Computed values

Compound, Symmetry, Method, Result
Ca2Au7Al3, No. 10, r²SCAN, "ρph(300 K) along the best-conducting direction (r2SCAN) 21.41 μΩ cm; ratio of the largest to the smallest principal resistivity calculated with r2SCAN 2.12; electrical resistivity due to phonon scattering at 77 K, calculated with Ziman's formula and the r2SCAN functional 7.02 μΩ cm; temperature coefficient of resistivity (TCR) due to electron-phonon scattering at 300 K, calculated with r2SCAN 0.343 % per K; Drude relaxation time at 300 K (r2SCAN) 5.0 fs; r2SCAN plasma frequency 5.59 eV"
ordered W0.2Mo0.8, No. 12, r²SCAN, ρph(300 K) along the best-conducting direction (r2SCAN) 5.59 μΩ cm
Sm2PdAs2, No. 194, r²SCAN, ρph(300 K) along the best-conducting direction (r2SCAN) 88.55 μΩ cm
Zr8C4O3, No. 166, r²SCAN, "ρph(300 K) along the best-conducting direction (r2SCAN) 34.69 μΩ cm; ratio of the largest to the smallest principal resistivity calculated with r2SCAN 2.21; electrical resistivity due to phonon scattering at 77 K, calculated with Ziman's formula and the r2SCAN functional 3.55 μΩ cm; phonon-limited (1/ρ)(dρ/dT) at T = 300 K 0.429 % per K; Drude relaxation time at 300 K (r2SCAN) 10.9 fs; r2SCAN plasma frequency 3.25 eV"
Ti2HgN, P63/mmc, r²SCAN, ρph(300 K) along the best-conducting direction (r2SCAN) 16.50 μΩ cm
SrRh4Si3, No. 11, r²SCAN, "ρph(300 K) along the best-conducting direction (r2SCAN) 23.22 μΩ cm; ratio of the largest to the smallest principal resistivity calculated with r2SCAN 3.66; electrical resistivity due to phonon scattering at 77 K, calculated with Ziman's formula and the r2SCAN functional 4.44 μΩ cm; temperature coefficient of resistivity (TCR) due to electron-phonon scattering at 300 K, calculated with r2SCAN 0.379 % per K; Drude relaxation time at 300 K (r2SCAN) 15.9 fs; r2SCAN plasma frequency 3.07 eV"
YZr2N3, No. 164, r²SCAN, "ρph(300 K) along the best-conducting direction (r2SCAN) 18.15 μΩ cm; ratio of the largest to the smallest principal resistivity calculated with r2SCAN 1.18; phonon-limited electrical resistivity at 77 K from the Ziman formula 1.54 μΩ cm; temperature coefficient of resistivity (TCR) due to electron-phonon scattering at 300 K, calculated with r2SCAN 0.440 % per K; Drude relaxation time at 300 K (r2SCAN) 6.7 fs; r2SCAN plasma frequency 6.17 eV"
SrCa3Si4, Pmm2, r²SCAN, ρph(300 K) along the best-conducting direction (r2SCAN) 30.36 μΩ cm
ThIr2Si2, P4/nmm, r²SCAN, ρph(300 K) along the best-conducting direction (r2SCAN) 39.50 μΩ cm
TiWB2, No. 38, r²SCAN, ρph(300 K) along the best-conducting direction (r2SCAN) 10.93 μΩ cm
RuCu2Zn5, No. 139, r²SCAN, "ρph(300 K) along the best-conducting direction (r2SCAN) 17.46 μΩ cm; ratio of the largest to the smallest principal resistivity calculated with r2SCAN 2.38; electrical resistivity due to phonon scattering at 77 K, calculated with Ziman's formula and the r2SCAN functional 4.38 μΩ cm; temperature coefficient of resistivity (TCR) due to electron-phonon scattering at 300 K, calculated with r2SCAN 0.347 % per K; Drude relaxation time at 300 K (r2SCAN) 8.5 fs; r2SCAN plasma frequency 5.15 eV"
Er3InN, Pm-3m, r²SCAN, "ρph(300 K) along the best-conducting direction (r2SCAN) 23.73 μΩ cm; ratio of the largest to the smallest principal resistivity calculated with r2SCAN 1.00; electrical resistivity due to phonon scattering at 77 K, calculated with Ziman's formula and the r2SCAN functional 3.83 μΩ cm; temperature coefficient of resistivity (TCR) due to electron-phonon scattering at 300 K, calculated with r2SCAN 0.378 % per K; Drude relaxation time at 300 K (r2SCAN) 18.6 fs; r2SCAN plasma frequency 3.33 eV"
Hf4GaN2, Cmcm, r²SCAN, ρph(300 K) along the best-conducting direction (r2SCAN) 19.89 μΩ cm
Tb3CuGa3, No. 12, r²SCAN, ρph(300 K) along the best-conducting direction (r2SCAN) 53.21 μΩ cm
Hf4AlC3, P63/mmc, r²SCAN, "ρph(300 K) along the best-conducting direction (r2SCAN) 14.70 μΩ cm; ratio of the largest to the smallest principal resistivity calculated with r2SCAN 4.61; electrical resistivity due to phonon scattering at 77 K, calculated with Ziman's formula and the r2SCAN functional 2.71 μΩ cm; temperature coefficient of resistivity (TCR) due to electron-phonon scattering at 300 K, calculated with r2SCAN 0.398 % per K; Drude relaxation time at 300 K (r2SCAN) 22.1 fs; r2SCAN plasma frequency 3.33 eV"
Sc6Ru5Ag, No. 164, r²SCAN, "ρph(300 K) along the best-conducting direction (r2SCAN) 7.75 μΩ cm; ratio of the largest to the smallest principal resistivity calculated with r2SCAN 1.29; electrical resistivity due to phonon scattering at 77 K, calculated with Ziman's formula and the r2SCAN functional 1.20 μΩ cm; temperature coefficient of resistivity (TCR) due to electron-phonon scattering at 300 K, calculated with r2SCAN 0.369 % per K; electron mean free time in the Drude model at 300 K 21.79 fs; r2SCAN plasma frequency 5.17 eV"
Hf4InC2, Cmcm, r²SCAN, ρph(300 K) along the best-conducting direction (r2SCAN) 22.28 μΩ cm
ordered Hf0.5Ti0.5N, No. 123, r²SCAN, ρph(300 K) along the best-conducting direction (r2SCAN) 20.17 μΩ cm
BaRh2Ga2, No. 139, r²SCAN, "ρph(300 K) along the best-conducting direction (r2SCAN) 35.62 μΩ cm; ratio of the largest to the smallest principal resistivity calculated with r2SCAN 1.07; electrical resistivity due to phonon scattering at 77 K, calculated with Ziman's formula and the r2SCAN functional 7.15 μΩ cm; temperature coefficient of resistivity (TCR) due to electron-phonon scattering at 300 K, calculated with r2SCAN 0.350 % per K; Drude relaxation time at 300 K (r2SCAN) 17.6 fs; r2SCAN plasma frequency 2.76 eV"
Y3Bi2Te, P-3m1, r²SCAN, "ρph(300 K) along the best-conducting direction (r2SCAN) 27.69 μΩ cm; ratio of the largest to the smallest principal resistivity calculated with r2SCAN 1.14; electrical resistivity due to phonon scattering at 77 K, calculated with Ziman's formula and the r2SCAN functional 5.47 μΩ cm; temperature coefficient of resistivity (TCR) due to electron-phonon scattering at 300 K, calculated with r2SCAN 0.349 % per K; Drude relaxation time at 300 K (r2SCAN) 12.8 fs; r2SCAN plasma frequency 3.63 eV"
PrMgGa3, Cmcm, r²SCAN, ρph(300 K) along the best-conducting direction (r2SCAN) 29.05 μΩ cm
AcIr2Ge2, P4/nmm, r²SCAN, ρph(300 K) along the best-conducting direction (r2SCAN) 37.35 μΩ cm
Sr2Rh6P5, No. 139, r²SCAN, ρph(300 K) along the best-conducting direction (r2SCAN) 26.88 μΩ cm
Zr4GaC2, No. 63, r²SCAN, ρph(300 K) along the best-conducting direction (r2SCAN) 24.32 μΩ cm